compound & functional & interface spacing [Å] \\
\hline
TiN(001) coating on ZnF₂(110) (rutile structure) & r2SCAN+rVV10 & 2.07 \\
Pt(111) coating on CdF₂(110) (fluorite structure) & r2SCAN+rVV10 & 2.28 \\
RuAl(110) coating on TiSi-terminated Ti₅Si₃(101̄1) (Mn5Si3 structure) & r2SCAN+rVV10 & 1.68 \\
Ti(0001) coating on KCl(110) (rock salt structure) & r2SCAN+rVV10 & 1.98 \\
Pt₃Sn(111) coating on TiO2-terminated SrTiO₃(001) (cubic perovskite structure) & r2SCAN+rVV10 & 2.54 \\
Li(110) on LaScO3(100) (orthorhombic perovskite structure) & r2SCAN+rVV10 & 1.44 \\
CuZn(110) on PbF2(111) (fluorite structure) & r2SCAN+rVV10 & 2.04 \\
Ti(0001) coating on Si₂N₂O(010) (sinoite structure) & r2SCAN+rVV10 & 1.58 \\